First-principles data

crystal & symmetry & case & functional & remark & surface energy [J/m²] \\
\hline
AlHg2CsTe4 & P3_121 & (01-13)-oriented surface & r²SCAN & - & 0.20 \\
trigonal B$_{2}$C$_{3}$Hf$_{3}$Ti & P3m1, No. 156 & (10$\bar{1}$2) facet & r²SCAN & - & 2.37 \\
hexagonal MoZn$_{2}$ & P6$_{3}$/mmc, No. 194 & (10$\bar{1}$1) facet & r²SCAN & - & 2.13 \\
trirutile O$_{6}$Ta$_{2}$V & - & (110) facet & r2SCAN+U & - & 1.16 \\
orthorhombic O$_{4}$Sr$_{2}$Zr & Pbca, No. 61 & (001) facet & r²SCAN & - & 0.81 \\
U2Mo & P6/mmm & (0001) surface & r2SCAN+rVV10 & - & 2.59 \\
rhombohedral BaF$_{6}$Hf & R$\bar{3}$, No. 148 & (41$\bar{5}$0) facet & r²SCAN & - & 0.34 \\
cubic O$_{7}$Sr$_{2}$Ta$_{2}$ & Fd$\bar{3}$m, No. 227 & (111) facet & r²SCAN & - & 1.43 \\
orthorhombic F$_{7}$HfMnRb & Cmcm, No. 63 & (130) facet & r2SCAN+U & - & 0.40 \\
LaCu2BS4 & P3121 & (11-21) surface & r²SCAN & - & 0.69 \\
MnP-type GePt & - & (101) facet & r²SCAN & - & 1.16 \\
hexagonal BaS$_{2}$ & P6$_{3}$/mmc, No. 194 & (0001) facet & r2SCAN+rVV10 & - & 0.13 \\
tetragonal AgBr$_{4}$Cl$_{2}$Cs$_{2}$Ga & I4/mmm, No. 139 & (213) facet & r2SCAN+rVV10 & - & 0.25 \\
orthorhombic Br$_{2}$OSr$_{2}$ & Ibam, No. 72 & (010) facet & r²SCAN & - & 0.30 \\
cubic AlW$_{3}$ & Fm$\bar{3}$m, No. 225 & (331) facet & r²SCAN & - & 2.83 \\
rock-salt SeSn & Fm$\bar{3}$m, No. 225 & (311) facet & r²SCAN & perhaps lowered by a distortion & 0.18 \\
monoclinic ordered Ba$_{0.5}$Ca$_{0.5}$N$_{2}$ & C2/m, No. 12 & (010) facet & DFT-LDA & - & 0.68 \\
RuSe2 & Pa-3 & (201) surface & r²SCAN & - & 1.36 \\
pyrite-type FeSe$_{2}$ & - & (100) facet, non-spin-polarized & DFT-LDA & - & 1.27 \\
tetragonal CoNiSi$_{2}$Y & I$\bar{4}$m2, No. 119 & (105) facet & GGA-PBEsol & - & 1.94 \\
L21 AlCu$_{2}$Sc & - & (221) facet & GGA-PBEsol & - & 1.74 \\
rhombohedral I$_{6}$NbTl & R3, No. 146 & (02$\bar{2}$1) facet & r2SCAN+rVV10 & - & 0.20 \\
RbPbF3 & R3c & (11-20) surface & r²SCAN & perhaps lowered by a distortion & 0.16 \\
cubic Rh$_{2}$Te & Fm$\bar{3}$m, No. 225 & (210) facet & GGA-PBEsol & - & 1.04 \\
monoclinic CsF$_{2}$NbO$_{2}$ & Pc, No. 7 & (010) facet & GGA-PBEsol & - & 0.25 \\
monoclinic O$_{3}$W & P2/c, No. 13 & (201) facet & r²SCAN & perhaps lowered by a distortion & 0.49 \\
MgGa11Nb3O24 & Cm & (010) surface & r²SCAN & - & 1.40 \\
orthorhombic SnSr$_{2}$ & Pnma, No. 62 & (112) facet & r2SCAN+rVV10 & - & 0.74 \\
monoclinic O$_{8}$SnTi$_{3}$ & C2/m, No. 12 & (20$\bar{1}$) facet & r²SCAN & - & 0.34 \\
trigonal SbTe$_{2}$ & P$\bar{3}$m1, No. 164 & (10$\bar{1}$0) facet & r2SCAN+rVV10 & - & 0.26 \\
kesterite Cu$_{2}$GeS$_{4}$Zn & - & (101) facet & r²SCAN & - & 0.54 \\
rhombohedral InLaO$_{3}$ & R$\bar{3}$, No. 148 & (01$\bar{1}$2) facet & r²SCAN & - & 0.88 \\